DFT results

Q: What does DFT-r2SCAN give for Sc3C2Sb (P63/mmc)?
A: The mean Bader basin volume (Sc) is 10.4 Å³, the mean Bader basin volume (C) is 17.8 Å³ and the mean Bader basin volume (Sb) is 32.7 Å³.

Task: estimate the DFT-HSE06 result for monoclinic Rb₆HCl₂F₃ (C2/m).
Answer: computed least direct gap 5.08 eV and computed band gap with spin-orbit coupling 4.73 eV